Simulation summary

TaMoC₂ [R3̄m], +2.4% equibiaxial strain in (101̄0) by PBEsol -> density of states at the Fermi energy 0.444 states/eV per atom, Fermi velocity averaged over the Fermi surface 6.105 10⁵ m/s, strain energy 24.22 meV/atom, mean in-plane stress (negative in compression) 14.64 GPa
ordered CdS₀.₅Se₀.₅ [P4/mmm], pressure: 4 GPa by PBE+D3 -> volume 20.6 Å³ per atom
Au₂CuSn₃ [Cm], -2% equibiaxial strain in (010) by r2SCAN -> volume 21.2 Å³ per atom
ilmenite-type manganese metagermanate, +1.6% equibiaxial strain in (0001) by rigid-ion Morse (force field) -> strain energy 6.987 meV/atom, mean in-plane stress (negative in compression) 6.515 GPa